First-principles data

1. InSnBi (space group I4mm): GGA-PBEsol formation energy per atom 0.03 eV/atom
2. AuRh8 (space group I4/mmm), under biaxial strain of -2% in the (001) plane: GFN1-xTB (tight binding) total energy per atom referenced to zero strain 9.313 meV atom⁻¹, mean in-plane stress (negative in compression) -5.659 GPa
3. InGa3Al2As2Sb4 (space group P1), P1 order with 43% unlike pairs: HSE mass density 5.062 g cm⁻³, average distance from each atom to its closest neighbor 2.544 Å, unit-cell parameter a 7.417 Å, unit-cell edge length b 9.569 Å, lattice constant c 9.577 Å
4. Zn6MgSe5Te2 (space group R3m), under biaxial strain of +0.8% in the (0001) plane: r²SCAN effective mass of electrons 0.13 m_e
5. Sc2GaSb (space group Cmcm), -3.6% uniaxial strain along [001]: HSE calculated bandgap 0.00 eV
6. RhNiF6 (space group P-3): LDA magnetic moment per atom 0.21 μ_B/atom
7. C7H8O2Te (space group P-1), +1.5% axial strain in the [010] direction: HSE06+D3 calculated bandgap 3.01 eV
8. ZnBeSeTe (space group Pmm2), under biaxial strain of -3% in the (010) plane: HSE calculated bandgap 1.92 eV
9. RhMn4La2B4 (space group Fmmm): MACE-MPA-0 (machine-learned potential) (remark: doubtful: it relaxed to a cell whose proportions differ from the given one's by over 8%) volume 13.4 Å^3/atom
10. B4NP2As (space group P3m1): GGA-PBEsol G_H 69.05 GPa, aggregate Young's modulus Y (VRH) 183.3 GPa, elastic stiffness c11 280.9 GPa, elastic stiffness c12 174.1 GPa, elastic stiffness c13 45.46 GPa, elastic stiffness c33 506.8 GPa
11. MnY2Mg2S6 (space group C2/m): GGA-PBEsol volume 20.5 Å^3/atom
12. SnY4AsS2 (space group P2/m): HSE03 calculated bandgap 0.00 eV
13. AlNaSe2 (space group I-42d): GGA-PBEsol effective mass of electrons 0.21 m_e
14. ZrS2 (space group P63mc), under biaxial strain of +0.5% in the (0001) plane: DSH calculated E_g^dir 2.730 eV
15. Zn4CuCaBaGe3 (space group P-4m2), under biaxial strain of +1.5% in the (001) plane: r²SCAN unit-cell parameter a 4.340 Å, lattice constant c 21.25 Å, mass density 5.977 g cm⁻³, average distance from each atom to its closest neighbor 2.689 Å, shortest bond length from Zn to its first coordination sphere 2.444 Å, largest Zn–ligand distance in the first coordination shell 2.690 Å
16. Ru3PuC (space group Pm-3m): r²SCAN density of states within about 0.2 eV of the Fermi energy 0.512 states/eV per atom, spin polarization around the Fermi energy 26.01 %, highest spin magnetic moment among all atomic sites 4.417 μ_B